Simulation summary

Compound; Space group; Theory; Result
RuIn3; P42/mnm; HSE06; computed E_gap 0.6 eV
NaMo₃O₄(PO₄)₃; P1̄; r²SCAN+U; enthalpy of formation -2.3 eV atom⁻¹
HoNi2B2C; I4/mmm; r²SCAN; mean imaginary dielectric constant ε₂ due to interband transitions at wavelengths of 800 to 2500 nm 19
Y5NiGa2; Pbam; r²SCAN; "Drude plasma frequency 1.86 eV; square root of the mean-square Fermi velocity 2.09 ×10⁵ m/s; product of electrical resistivity ρ and carrier mean free path λ 31.6 ×10⁻¹⁶ Ω m²; ω_p,min 1.36 eV; maximum Drude plasma frequency 2.19 eV; ρλ product along the best axis 23.9 ×10⁻¹⁶ Ω m²"
BaCaGeSe₄; P2₁/m; r²SCAN+rVV10; Se 4p-band center vs. VBM (occupied states) -2.03 eV
C₁₁H₁₂ClFN₂O₂; P1̄; r²SCAN+rVV10; "pressure coefficient of the band gap dE_g/dP -44.3 meV/GPa; computed bandgap volume deformation potential α_V 0.54 eV; computed volume deformation potential of the minimum direct band gap 0.40 eV; bulk modulus −V(∂P/∂V) 12.2 GPa"
LaAu₄Cd₂ intermetallic; I4/mmm; r²SCAN; "real part of the dielectric constant at a wavelength of 633 nm -5.4; dielectric loss factor ε″ at 633 nm wavelength 22"
LaMg₁₁Ag intermetallic; C2/m; r²SCAN; computed E_gap 0.0 eV
Y₃PdCu₂ intermetallic; P4/mmm; r²SCAN; "reflectance dip wavelength 420 nm; reflectivity at the dip 29 %"
Y₂IrCu intermetallic; P4/mmm; r²SCAN; computed band gap with SOC 0.00 eV
SiOF₂; Pnna; r²SCAN+rVV10; enthalpy of formation -3.2 eV atom⁻¹
Ca₄CeNp₃N₈ (calcium cerium neptunium nitride); R3̄m; r²SCAN; Fermi-level density of states g(E_F) in the presence of SOC 0.04 per eV per atom